First-principles data

- the reaction Zr(CH3O)(MeCp)2(CH3)* → Zr(CH3O)(MeCp)2* + CH3* on Si-terminated ZrSi2(021) (axes c < a < b): harmonic transition-state theory on RPBE//rev-vdW-DF2 (remark: only an estimate, as no saddle converged) log10(k1/s⁻¹), forward step, T = 200 °C 13.0, log10(k1/s⁻¹), forward step, T = 300 °C 13.1, log10(k1/s⁻¹), forward step, T = 400 °C 13.1, common logarithm of the rate constant of the back reaction in s⁻¹ per site, at 300 °C and unit coverages 9.3, log10 of the probability of reaction per surface impingement from the gas at 300 °C -7.5
- Si vacancy near the interface of SiO2 on the (11-20) face of 4H-SiC, 4-fold C-coordinated site in 4H-SiC, 5.3 Å away from interface 1: HISS (remark: one site in one model; the defect moves or rebonds away from this site; the same calculation in HSE06 missed its lab check) thermodynamic transition level ε(+2/+1) relative to the 4H-SiC valence band maximum 1.45 eV, thermodynamic transition level ε(+1/-1) relative to the 4H-SiC valence band maximum 2.12 eV
- surface reaction HCOOH_ads → CHOH_ads + O_ads on Ir(111) with 7.8 × 10¹⁴ cm⁻² of preadsorbed Cl, surface cell area 1.03 nm²: harmonic transition-state theory on r2SCAN+rVV10//rev-vdW-DF2 (remark: the same calculation in rev-vdW-DF2 missed its lab check on clean surfaces' barriers; the layer rearranges into a higher form than its reference, and a lower one may exist; the search may have missed a lower arrangement of the layer) log10(k1/s⁻¹), forward step, T = 200 °C -6.3, log10(k1/s⁻¹), forward step, T = 300 °C -3.5, log10(k1/s⁻¹), forward step, T = 400 °C -1.5, common logarithm of the rate constant of the back reaction in s⁻¹ per site, at 300 °C and unit coverages 4.2, log10 of the reactive uptake coefficient at 300 °C, excluding site blocking by the layer -16.2
- vacant As site near the boundary between HfO2 and GaAs(110), site 5.0 Å inside GaAs from interface 1, where the upper (110) face of GaAs meets HfO2, with 4 Ga nearest neighbours: HSE06 (remark: one site in one model; a metastable level; the defect moves or rebonds away from this site; this method missed its lab check) vertical charge transition level above the GaAs VBM (charge -2 → -3) 0.96 eV, relaxation energy after the vertical transition from charge -2 to -3 0.27 eV, vertical charge transition level above the GaAs VBM (charge -3 → -2) 0.53 eV, relaxation energy after the vertical transition from charge -3 to -2 0.16 eV, ΔQ between the relaxed geometries of charge states -2 and -3 3.1 amu^½ Å
- clean (0001) surface of ruthenium, Hf atom (bonded to 4 O, and to Ru of the surface) of intact adsorbed Hf(OtBu)4, surface coverage 0.63 nm⁻²: r2SCAN ΔSCF on r2SCAN+rVV10 geometries (remark: not checked against measurements; less sure for a transition metal in a compound) core-level Hf 4f7/2 binding-energy shift (relative to Hf bonded to 4 O in gaseous Hf(OtBu)4, after adding the adsorbate-free surface's work function) -0.69 eV, initial-state part of the Hf 4f7/2 shift (relative to Hf bonded to 4 O in gaseous Hf(OtBu)4, after adding the adsorbate-free surface's work function) 1.86 eV, final-state (screening) part of the Hf 4f7/2 shift (relative to Hf bonded to 4 O in gaseous Hf(OtBu)4, after adding the adsorbate-free surface's work function) -2.55 eV
- (110) face of bare tantalum, ordered monolayer of the amine C10H6F17N (R-NH2 → RNH2*, R = 1H,1H,2H,2H-perfluorodecyl), molecular coverage 3.26 nm⁻², 1 per periodic cell: rev-vdW-DF2 (remark: not checked against measurements) ΔE_rxn per molecule (vs uncoated surface + gas, negative if favourable) -1.69 eV, energy change per unit area on reaction of the gas with the uncoated surface (negative if energy is released) -5.5 eV/nm², bare-substrate work function 4.95 eV
- diamond (C), defect pair of substitutional oxygen and substitutional nitrogen, charge 0, Cs symmetry, atom: the defect's N, with 3 C as neighbours: r2SCAN largest wavenumber from the one-atom partial Hessian (rest of the lattice frozen) 993 cm^-1, Einstein wavenumber along the intermediate principal axis (all other atoms fixed) 988 cm^-1, Einstein wavenumber along the softest principal axis (all other atoms fixed) 764 cm^-1
- monoclinic HfO2 (P21/c, #14), defect pair of the hydrogen interstitial and magnesium at the hafnium position, total spin moment of 1 μB in the -2 charge state and 0 μB in the -3 charge state, with a metastable structure in the -2 charge state: HSE06 + one-dimensional multiphonon theory (remark: one charge is never the lowest (negative U); the pair isn't bound at some charges; one vibration describes it poorly; such values missed their lab check badly, and real capture can be far faster) direct multiphonon electron capture cross-section at room temperature, charge state -2 4.9e-22 cm², direct multiphonon electron capture cross-section at 450 K, charge state -2 4.3e-20 cm², nonradiative electron capture coefficient at room temperature, direct multiphonon emission, for a center initially in charge state -2 4.6e-15 cm³/s, local Arrhenius activation energy of the electron-capture cross-section σn at about 300 K, trap charge -2 before capture 0.32 eV
- OH/NH-terminated β-Si3N4(0001) (6.0 OH nm⁻², 6.0 NH nm⁻²), band of the Si-O stretch of OH bonded to Si (2 modes per cell) at the reacting site before the step O-H* + SiMe3(NMe2) → O-SiMe3* + HNMe2, cell area 1.5 nm²: PBEsol (remark: not checked against measurements; rough, from few k-points) sum of the two in-plane components of the infrared intensity per cell 320 km/mol
- H-terminated InN(0001), reaction GaCl(g) + H* → GaHCl* (insertion in a surface bond) at a surface In atom, H-covered to 0.75 monolayer, 1.30 nm² periodic surface cell: r2SCAN+rVV10 (remark: not checked against measurements) adsorption energy before reaction, E(adsorbed) − E(separated) -1.84 eV, overall reaction energy, from the separated reactants to the product -2.05 eV
- c-In2O3, zinc at the indium position, indium site with C2 site symmetry, charge +3, 2 unpaired electrons, no scattering by free carriers, 1e20 defects per cm³, 300 K, RTA: r2SCAN + T-matrix and Boltzmann transport (remark: this method missed its lab check on dopants that give free carriers; the defect's scattering is probably a little low; leaves out scattering by the defect's spin or reorientation; rough, as an atom is too loosely held to be harmonic; sensitive to a small gap between the defect's levels) phonon frequency at 50% cumulative lattice thermal conductivity 1.7 THz, phonon MFP at 50% thermal conductivity accumulation 62 nm
- OH-terminated α-cristobalite SiO2(101) with 4.9 single Si-OH groups per nm², loss peak (mostly the O-H stretch of weakly hydrogen-bonded OH bonded to Si) in the infrared difference spectrum (after less before, reacting groups only, field normal to the surface, 20 cm-1 line width) of the step O-SiMe3* + SiCl4 → O-SiCl3* + SiMe3Cl (earlier: SiMe3(NMe2) binds at O-H and loses NMe2 as HNMe2), cell area 1.6 nm²: r2SCAN+rVV10 (remark: not checked against measurements; the product may have lower forms) IR intensity loss per cell (equivalent single line of the same peak height) 15 km/mol
- gas-phase dissociative electron attachment e⁻ + CrO2H(NMe2) → CrO2(NMe2) + H⁻: CCSD(T)//ωB97X-D3(BJ) (remark: not checked against measurements; some of this molecule's thresholds have a large triples correction; spin-contaminated) minimum energy thermochemically required for the reaction at 0 K 1.97 eV
- Si–N bond cleavage in the silicon nitride cluster model Si(NHSiH3)(NH2)2-NHSiH3 by F⁻ with NH4⁺ in aqueous solution, with 3 extra water molecules treated explicitly, 1 mol L⁻¹ preassembled etchant, via an associative pathway: PBE0-D3(BJ)/SMD//B3LYP-D4 (remark: this method missed its lab check) Gibbs free energy of the reactant complex relative to the separated reactants at 25 °C 13.2 kJ mol⁻¹, ΔG_TS1 relative to the sum of the isolated reactants (Si–F bond making, T = 25 °C) 48.0 kJ mol⁻¹, G(first intermediate, adduct) − G(separated reactants) at 25 °C 37.1 kJ mol⁻¹, G_rel of the 2nd TS (H transfer, 25 °C, reference: reactants at infinite separation) 37.9 kJ mol⁻¹, second-intermediate free energy referenced to the free reactants (adduct, 25 °C) 24.9 kJ mol⁻¹, ΔG‡ for Si-N bond cleavage via TS3 measured from the separated reactants at 25 °C 36.5 kJ mol⁻¹
- a-InGaO (In:Ga = 1:5), O atom (bonded to 1 In and 2 Ga; 3.59 Å from the defect) at an O vacancy with one H 2.8 Å away (charge -1; as H on metal; the missing O was bonded to 3 Ga; the metals nearest to the vacant site are Ga at 1.5 Å, Ga at 1.7 Å, Ga at 2.2 Å, Ga at 3.2 Å and Ga at 3.3 Å): r2SCAN (remark: not checked against measurements; a learned potential made the glass; metals trap two of the electrons, and in HSE06 such forms are almost never as stable as charge +1; without the cell's charged background, about 0.2 eV higher per unit of positive charge; with the core hole its sign may differ) ΔEB(O 1s, initial state) with respect to the pristine-film O average -0.61 eV, initial-state contribution to the O 1s binding energy shift, referenced to the same atom with no defect present 0.25 eV
- 4H-SiC, defect pair of the oxygen interstitial and titanium at the silicon position, 4H polytype, charge -1, spin 1/2, on the quasi-cubic site of Si, about Cs symmetry, nucleus: C with 4 Si at 1.86 to 1.92 Å, 4.7 Å from the atom with the most spin: r2SCAN on HSE06 geometries (remark: this charge is never the stable one; sensitive to the k-mesh) local spin population from Voronoi analysis 0.012 electrons